Computed values

1. As1 F6 Rb1 Tl2 [Fm-3m, cubic]: PET-MAD-S 1.6 (machine-learned potential) formation energy from the elements -2.15 eV per atom
2. MnAl2TiO6 [R3]: DFT (PBEsol) (remark: not the ground state) formation energy from the elements -2.71 eV per atom
3. Ga6 In1 Sb7 [R3, rhombohedral]: DFT (PBEsol) formation energy from the elements -0.11 eV per atom
4. ordered HgBe<sub>2</sub>Se<sub>0.5</sub>Te<sub>2.5</sub> [P3m1, trigonal]: HSE06 hybrid DFT formation energy from the elements -0.36 eV per atom
5. Al1 Ba1 Ir1 Zr1 [F-43m, cubic]: DFT (PBEsol) formation energy from the elements -0.01 eV per atom
6. Li2Sn3PbTe6 [C2/m]: SCAN (remark: doubtful: it includes the strain energy of another functional's geometry) formation energy from the elements -0.42 eV per atom
7. S1 Se1 Sn3 Te1 [C2, monoclinic], C2 order with 71% unlike pairs: optB88-vdW formation energy from the elements -0.44 eV per atom
8. In1 Pd1 Sb4 [P4/mmm, tetragonal]: SevenNet-l3i5 (machine-learned potential) (remark: doubtful: it relaxed to a cell whose proportions differ from the given one's by over 8%) formation energy from the elements -0.06 eV per atom